- guanajuatite (Bi2Se3), (101) slab, top layer Se, then Se, from the bulk band edges: r²SCAN+rVV10 electron affinity 4.69 eV
- orthorhombic BaCaZnP2(100) surface [Cmc2_1, No. 36], top layer BaCaZnP2, then BaCaZnP2, from the bulk band edges: r²SCAN+rVV10 electron affinity 2.82 eV
- vacancy-ordered double perovskite Cs2TeBr6 [Fm-3m], (110) surface, ending in half a plane of Br over Cs2TeBr2, from the bulk band edges: HSE06 electron affinity 4.20 eV
- rhombohedral Ba3YScS6(01-12) surface [R-3c, No. 167], top layer a half layer of BaY, then S, from the bulk band edges: r²SCAN+rVV10 electron affinity 1.36 eV
- BaBi2O6 [P-31m], (10-11) surface, ending in O over O and Bi, from the bulk band edges: HSE06 electron affinity 5.42 eV
- cubic Ga3AlSb4(110) surface [P-43m, No. 215], top layer GaAlSb2, then Ga2Sb2, from the bulk band edges: HSE06 electron affinity 3.83 eV
- tetragonal LaZnSbO(101) surface [P4/nmm, No. 129], top layer La, then ZnO, from the bulk band edges: HSE06 electron affinity 2.31 eV
- tetragonal Ba3ZrS5(110) surface [I4/mcm, No. 140], top layer Ba2S2, then BaS2, from the bulk band edges: HSE06 electron affinity 2.59 eV